Simulation summary

[DFT-r2SCAN] Zr2(CN2)N2 (P-3m1, No. 164): formation energy from the elements = -1.28 eV atom⁻¹
[r2SCAN+rVV10] B2AsP (P-4m2): formation energy from the elements = -0.29 eV atom⁻¹
[DFT-PBEsol] NaZr2Nb2Ge2O (P4/nmm): formation energy from the elements = -1.06 eV atom⁻¹
[DFT-r2SCAN] Ba2AgGaO4 (P4/mmm, No. 123): formation energy from the elements = -2.14 eV atom⁻¹
[DFT-r2SCAN] LaGe2 (Cmcm): formation energy from the elements = -0.65 eV atom⁻¹
[DFT-r2SCAN] LaThSe2 (R-3m, No. 166): formation energy from the elements = -1.98 eV atom⁻¹
[r2SCAN+D4] molybdenite (MoS2) (P63/mmc, No. 194): formation energy from the elements = -1.00 eV atom⁻¹ [measured: formation enthalpy -276.1 kJ/mol (single crystal, 298 K)]
[DFT-r2SCAN] Yb4Os7Ge6 (Im-3m, No. 229): formation energy from the elements = -0.34 eV atom⁻¹
[DFT-r2SCAN] GaTiO3F (P4/m, No. 83): formation energy from the elements = -2.75 eV atom⁻¹
[DFT-r2SCAN] K2HgTe (P4/mmm, No. 123): formation energy from the elements = -0.89 eV atom⁻¹
[DFT-r2SCAN] TbBeP (P63/mmc, No. 194): formation energy from the elements = -1.12 eV atom⁻¹
[r2SCAN+rVV10] Mg12Zn2AlMoTe16 (I-42m): formation energy from the elements = -0.78 eV atom⁻¹
[DFT-r2SCAN] NiCu7Al6 (R-3m, No. 166): formation energy from the elements = -0.29 eV atom⁻¹
[r2SCANh] BaSrLaAlSe5 (Fmmm, No. 69): formation energy from the elements = -2.08 eV atom⁻¹
[r2SCAN+rVV10] CaPbS2 (R-3m): formation energy from the elements = -1.55 eV atom⁻¹
[r2SCAN+rVV10] Hf2CBi2 (R-3m): formation energy from the elements = -0.65 eV atom⁻¹
[DFT-r2SCAN] ErCu4Ag (F-43m, No. 216): formation energy from the elements = -0.26 eV atom⁻¹
[DFT-r2SCAN] CaSc8SiS10 (P-1, No. 2): formation energy from the elements = -2.07 eV atom⁻¹
[DFT-r2SCAN] Ba24Rh(BO3)8P7 (P-3m1, No. 164): formation energy from the elements = -2.45 eV atom⁻¹
[r2SCAN+rVV10] ZnP2 (P42/ncm, No. 138): formation energy from the elements = -0.05 eV atom⁻¹ [measured: ZnP2 (tetragonal, P41212): formation enthalpy -101.7 kJ/mol (298 K)]
[DFT-r2SCAN] CaN7 (R-3m, No. 166): formation energy from the elements = -0.17 eV atom⁻¹
[DFT-r2SCAN] Ba3Y2O6 (I4/mmm): formation energy from the elements = -3.24 eV atom⁻¹
[DFT-r2SCAN] TiV2Tc2Co (Pmma, No. 51): formation energy from the elements = -0.41 eV atom⁻¹
[DFT-PBEsol] Y8Ir (P-3m1, No. 164): formation energy from the elements = -0.10 eV atom⁻¹